First-principles data

At the HSE06+BSE level, tetragonal PbTiO$_3$ shows a refractive index at 589 nm with excitons of 2.590. Experimentally, PbTiO3 (P4mm) has a refractive index of 2.668 (ceramic, at 633 nm).

According to HSE06+BSE, tetragonal Be1 S1 (P4$_2$/mnm) (+1% uniaxial strain along [001]) has a refractive index at 589 nm with excitons of 2.384.

At the HSE06+BSE level, cubic B3 In1 N4 (P$\bar{4}$3m) (+1% biaxial strain in the (111) plane) shows a refractive index at 589 nm with excitons of 2.399.

At the HSE06+BSE level, Ba2Ca4HfO8 (I4/mmm) shows a refractive index at 589 nm with excitons of 1.991.

At the HSE06+BSE level, pyrite-type SiN$_2$ (-1.2% biaxial strain in the (001) plane) shows a refractive index at 589 nm with excitons of 2.332.

According to G0W0+BSE, GaAl3N4 (P3m1) has a refractive index at 589 nm with excitons of 2.180.

At the HSE06+BSE level, zincblende MgSe (+2.4% biaxial strain in the (001) plane) shows a refractive index at 589 nm with excitons of 2.449. When unstrained MgSe (phase not stated) is measured, the refractive index is 2.44 (at 589 nm).

According to G0W0+BSE, orthorhombic Br1 H4 I1 Li2 O2 (Pmm2) (+0.5% uniaxial strain along [001]) has a refractive index at 589 nm with excitons of 1.812.